Simulation summary

C₆H₁₈BGaO (No. 14) / TM / computed band gap 5.5 eV
NbPtPb (No. 189) / PET-OMAD-S (machine-learned potential) / shear modulus (Hill average) 25.94 GPa / Young's modulus (Hill average) 73.70 GPa / elastic constant C11 206.2 GPa / elastic constant C12 160.0 GPa / elastic constant C13 135.4 GPa / elastic constant C33 156.3 GPa